| Formula | System | Functional | Remark | Average H–C ICOHP of added H bonded to 1 C [eV] | Mean H-C bond order (ICOBI) for added H bonded to 1 C |
|---|---|---|---|---|---|
| monolayer-H-terminated 4H-SiC(000-1), one H per surface C atom, after adsorbing 6.1 HCl per nm² | 0.98 nm² supercell | r2SCAN+rVV10 | a rebuilt layer, which a real surface needn't reach; from a provisional projection; on the hexagonally stacked one of this polytype's two terraces | -8.97 | 0.91 |